DFT results

Compound  Space group  System  Functional  Remark  Result
wurtzite MgTe  P63mc  +3% biaxial strain in the (10-10) plane  GGA-PBE  -  hole effective mass (harmonic mean over directions) 0.476 m_e; elastic strain energy 9.901 meV per atom; average in-plane normal stress (+ tensile, − compressive) 1.535 GPa
GeSSe  -  freestanding sheet  GGA-PBEsol  doubtful: the gap is so narrow that the bands may be crossed or inverted  calculated band gap 0.04 eV